- Ni₆CoPt in P-6m2, no. 187: PBEsol formation energy 0.0 eV/atom
- (111) Ni₆In₂C surface in Fm-3m, no. 225, 17.3 Å slab: PBEsol work function 4.9 eV
- Ba4CrCuF12 in C2/m: r2SCAN formation energy -3.6 eV/atom
- CsInBr₃ in R-3, no. 148: PBEsol calculated band gap 0.6 eV
- (100) ordered InAs₀.₈Sb₀.₂ surface in Imm2, no. 44, 4.4 Å slab: HSE06 ionization potential 5.4 eV
- SrPdCuGe₂ in I-4m2, no. 119, Zn on the Ge site, on 1 of 10 sublattice sites: r2SCAN+SOC density of electronic states g(E) within roughly 0.4 eV on either side of the Fermi level 0.430 states/eV per atom
- Sc6Si2C in Fm-3m, (111) surface, 5.0 Å film: PET-MAD-S 1.6 (machine-learned potential) specific surface energy 1.3 J/m²
- (11-20) CaHfO₃ surface in R-3, no. 148, 8.3 Å slab: r2SCAN+D3(BJ)-ATM specific surface energy 1.5 J/m²
- MoRu4Al3 in P4/mmm, neutral Ru vacancy, 32-atom cell: LDA density of electronic states g(E) within roughly 0.4 eV on either side of the Fermi level 0.473 states/eV per atom
- AuAg₁₂Sn₃ in Amm2, no. 38, neutral Ag vacancy defect (site 4 of 7), pure-element reservoirs, 32-atom supercell: SevenNet-l3i5 (machine-learned potential) formation enthalpy 0.4 eV
- (311) L12 Fe₃Ga surface, 4.3 Å slab: r2SCAN net magnetization 2.0 Bohr magnetons per atom
- Ti₆TaAlC₄ in P-6m2, no. 187, neutral O interstitial, 48-site supercell: LDA density of electronic states g(E) within roughly 0.4 eV on either side of the Fermi level 0.442 states/eV per atom
- ZrF₄ in Ccce, no. 68, 2D sheet, 1-layer slab: AM05 ionization potential 9.7 eV
- BaPtAuAs₂ in Cmme, no. 67, Rb on the Ba site, on 1 of 6 sublattice sites: OFR2 (remark: doubtful: it includes the strain energy of another functional's geometry) ΔE_sub 2.3 eV
- Ca₂IrPt₃Al₄ in P-4m2, no. 115, neutral Al self-interstitial, 30-site supercell: r2SCAN max. displacement of host atoms 0.545 Å
- WRuGe₂ in Fm-3m, no. 225: r2SCAN+D3(BJ)-ATM formation energy 0.2 eV/atom
- BaV2F6 in P-31m, neutral F vacancy, 27-atom cell, from the pure elements: PBEsol (remark: not the ground state) formation enthalpy 5.6 eV
- chalcopyrite AgGaS2 in I-42d, Sb substituting for Ga, 1 in 8: r2SCAN lattice constant a 5.765 Å, c 10.66 Å, mean distance between the dopant and its 4 nearest neighbours 2.625 Å, volumetric strain based on volume per atom 2.997 %
- Ge-I, substitutional Rh impurity, on 1 of 32 sublattice sites: HSE06 calculated maximum gap around the Fermi energy 0.435 eV, calculated energy of the lowest unoccupied state relative to the highest occupied state 0.000 eV
- RbTlIn₂I₄ in P2/m, no. 10: HSE06 (remark: doubtful) hole conductivity effective mass (directional harmonic mean) 0.370 m_e
- Cs₂CaZn₂Se₂S₂ in C2/m, no. 12: vdW-DF-C09 ΔE_mix vs. C2/m Cs₂CaZn₂S₄ and C2/m Cs₂CaZn₂Se₄ 3.868 meV per atom
- Pd₃NiSe₄ in P4₂/m, no. 84, Sb on the Pd site (site 1 of 2), on 1 of 12 sublattice sites: r2SCAN ΔE_sub 0.8 eV
- (100) MnAuO₃ surface in P2₁/m, no. 11, 8.9 Å slab: LDA+U (remark: not the ground state) net magnetization 0.8 Bohr magnetons per atom
- Ru3Pd3Al4Ga2 in C2/m: PET-OMAD-S (machine-learned potential) arithmetic mean of the Voigt and Reuss shear moduli 84.90 GPa, polycrystalline Young's modulus (Hill) 219.7 GPa, maximum zone-centre vibrational frequency of the computational cell 364.4 cm-1, ΔE_mix vs. P4/mmm RuPdGa₂ and P4/mmm RuPdAl₂ -2.072 meV per atom, ν_VRH 0.294, speed of sound (longitudinal, polycrystalline) 5.727 km s⁻¹
- stannite-type Cu₂ZnSnS₄, Lu on the Sn site, on 1 of 4 sublattice sites: HSE06 (remark: doubtful: it includes the strain energy of another functional's geometry) ΔE_sub -2.5 eV
- Ti₄N₃ in I4/mmm, no. 139, C on the N site (site 2 of 2), C doping level: 16.7%: r2SCAN density of electronic states g(E) within roughly 0.4 eV on either side of the Fermi level 0.546 states/eV per atom
- Hf3S4Te2 in P3m1, neutral Hf vacancy (site 1 of 3), 36-atom cell, from the pure elements: r2SCAN (remark: doubtful: it includes the strain energy of another functional's geometry) formation enthalpy 4.8 eV
- ZnHg₂S₃ in P1, no. 1: HSE06+D3(BJ) calculated band gap 1.8 eV
- Hf₂Zr₂N₃ in Cm, no. 8, O on the N site (site 3 of 6), on 1 of 18 sublattice sites: r2SCAN ΔE_sub -1.6 eV
- B2 CoGa in Pm-3m, As substituting for Ga, 1 in 16: PBEsol+DMFT largest long-lived d-shell local moment in the paramagnetic state 0.269 Bohr magnetons, largest unscreened (instantaneous) d-shell local moment 1.373 Bohr magnetons
- (001) HfGe surface in Fm-3m, no. 225, 5.4 Å slab: r2SCAN specific surface energy 1.1 J/m²
- (10-10) ZnPbF₆ surface in R-3, no. 148, 4.6 Å slab: PBEsol E_vac − E_CBM 8.1 eV